DFT results

Calculations on silicon-site technetium (Tc_Si) in beta-silicon nitride in P63/m (charge 0, spin 1/2, about Cs symmetry, nucleus: Si with 4 N at 1.71 to 1.75 Å, 3.01 Å from the atom with the most spin, mean of 2 alike) with PBEsol on HSE06 geometries (remark: the isotropic part lacks core polarization) yield an isotropic ²⁹Si hyperfine coupling a of 0.48 MHz and an axial ²⁹Si hyperfine coupling b (A∥ = a + 2b) of -0.75 MHz.